First-principles data

NbP(103) grown on hexagonal CdSe(10-10) by r²SCAN+rVV10 (remark: this method failed a lab check: work of separation) => work of separation (WoS) 0.672 J m⁻²
Fd-3m Ge(100) on I4/mmm Ba3In2O6(001) by r²SCAN+rVV10 => work of separation (WoS) 1.68 J m⁻², closest atomic contact across the interface 1.91 Å, interface dipole Δ 1.70 eV
Sb(01-12) contact to single-layer MoSSe (Se side down) by r²SCAN+rVV10 with HSE06 band edges (remark: this method failed a lab check: a barrier's change between two contacts, against spectra) => electron barrier height 0.708 eV, hole barrier height 1.24 eV
Fm-3m PtIn2(110) on Cc Cu2SiS3(010), fit 2 by r²SCAN+rVV10 (remark: this method failed a lab check: work of separation) => work of separation (WoS) 0.949 J m⁻²
YGe3(010) grown on Ca3Ti2O7(100) by r²SCAN+rVV10 (remark: this method failed a lab check: work of separation) => work of separation (WoS) 2.27 J m⁻²
Ba2ZrS4(001) deposited on Cu3TaSe4(100) by r²SCAN+rVV10 with HSE06 band edges => valence-band edge of Ba2ZrS4 above that of Cu3TaSe4 -0.241 eV, conduction-band edge of Ba2ZrS4 above that of Cu3TaSe4 -1.27 eV
Ga3PO7(11-20) grown on MgSb2O6(001) by r²SCAN+rVV10 => work of separation (WoS) 2.24 J m⁻², closest atomic contact across the interface 1.84 Å, interface dipole Δ -0.232 eV
Pd(001) on CaF2(111) (fluorite type) by r²SCAN+rVV10 with HSE06 band edges => electron barrier height 4.37 eV
Al(111) on Li-terminated LiAlO2(101) (γ-LiAlO2 type) by r²SCAN+rVV10 with HSE06 band edges => electron barrier height 2.52 eV
In(001) grown on PtS(101) by r²SCAN+rVV10 (remark: this method failed a lab check: work of separation) => work of separation (WoS) 1.53 J m⁻²
Al(111) on top of BiSe2(100) by r²SCAN+rVV10 with HSE06 band edges (remark: this method failed a lab check: a barrier's change between two metals on one substrate) => hole barrier height 0.880 eV
Ir(111) on SnO2-terminated BaSnO3(001) (cubic perovskite type) by r²SCAN+rVV10 => interface spacing 2.16 Å
Ir(111) contact to single-layer PdSe2 by r²SCAN+rVV10 (remark: the sheet didn't stay whole) => unrelaxed interfacial cleavage energy 3.03 J m⁻², interface distance d 2.17 Å, contact work function 5.63 eV, shift of the vacuum level caused by the 2D overlayer -0.430 eV
SrAg5(0001) grown on CoSi2(111), lattice match 2 by r²SCAN+rVV10 => work of separation (WoS) 2.19 J m⁻², closest atomic contact across the interface 2.39 Å, ΔΦ (SrAg5 relative to CoSi2) -1.48 eV
Cu2GeTe3(010) grown on HfSe3(001) by r²SCAN+rVV10 (remark: this method failed a lab check: work of separation) => work of separation (WoS) 0.227 J m⁻²
Fd-3m YPt2(100) on Pnma Ca2Sn(001) by r²SCAN+rVV10 => closest atomic contact across the interface 2.58 Å, interface dipole Δ 1.54 eV
Bi2Se3(0001) deposited on hexagonal MoTe2(0001) by r²SCAN+rVV10 with HSE06 band edges => valence-band edge of Bi2Se3 above that of MoTe2 -0.563 eV, conduction-band edge of Bi2Se3 above that of MoTe2 -1.55 eV
Cd0.8125Mg0.1875Te/MgTe on Cd0.8125Mg0.1875Te(001) by HSE06 + spin-orbit coupling => conduction-band edge of MgTe above that of Cd0.8125Mg0.1875Te 0.837 eV, valence-band edge of Cd0.8125Mg0.1875Te above that of MgTe 0.546 eV, computed band gap Eg of Cd0.8125Mg0.1875Te 1.57 eV, computed band gap Eg of MgTe 2.95 eV
CoPt(001) grown on RuAs2(101) by r²SCAN+rVV10 (remark: this method failed a lab check: work of separation) => work of separation (WoS) 3.39 J m⁻²
LiPb(10-11) grown on NbIr3(100) by r²SCAN+rVV10 => work of separation (WoS) 3.25 J m⁻², closest atomic contact across the interface 2.73 Å, ΔΦ (LiPb relative to NbIr3) -0.966 eV
SrCl2(111) deposited on SrF2(111) by r²SCAN+rVV10 with HSE06 band edges => valence-band edge of SrCl2 above that of SrF2 1.67 eV, conduction-band edge of SrCl2 above that of SrF2 -0.752 eV
P63/mmc MoS2(0001) on Fm-3m PbS(111) by r²SCAN+rVV10 => work of separation (WoS) 0.260 J m⁻², closest atomic contact across the interface 3.29 Å, interface dipole Δ 0.549 eV
SiGe(110) grown on RuS2(100) by r²SCAN+rVV10 => work of separation (WoS) 1.93 J m⁻², closest atomic contact across the interface 2.20 Å, interface dipole Δ 0.391 eV
Hf3Sn deposited on a-HfO2 by r²SCAN with HSE06 band edges (remark: a learned potential made the glass; doubtful) => hole barrier height 4.34 eV
Rh(001) on MoO3(100) (molybdite type) by r²SCAN+rVV10 => interface spacing 1.67 Å
GaSb(110) deposited on ilmenite-type CaSnO3(01-12) by r²SCAN+rVV10 with HSE06 band edges => valence-band edge of GaSb above that of CaSnO3 3.58 eV, conduction-band edge of GaSb above that of CaSnO3 -0.607 eV
Fm-3m Ag(100) on P63cm GdInO3(10-10) by r²SCAN+rVV10 (remark: this method failed a lab check: work of separation) => work of separation (WoS) 1.01 J m⁻²
bilayer GeP2S6 by r²SCAN+rVV10 => out-of-plane interlayer force constant per unit area 56.4 GPa/nm, interfacial shear stiffness 12.5 GPa/nm, spacing between the closest atomic planes of the two layers 3.21 Å
FeSc2C2 (C2/m, No. 12) by r2SCAN => average volume per atom 13.4 Å^3/atom
PtSSe on GaS by HSE06 with r²SCAN's spin-orbit shift => computed band gap Eg of GaS 3.30 eV, computed band gap Eg of PtSSe 2.11 eV
PrB6(111) grown on Cu(111), lattice match 2 by r²SCAN+rVV10 => work of separation (WoS) 2.22 J m⁻², closest atomic contact across the interface 2.05 Å, ΔΦ (PrB6 relative to Cu) -0.795 eV
Pt(100) on top of LaCuO2(01-12) by r²SCAN+rVV10 with HSE06 band edges (remark: this method failed a lab check: a barrier's change between two metals on one substrate) => electron barrier height 2.06 eV, hole barrier height 1.76 eV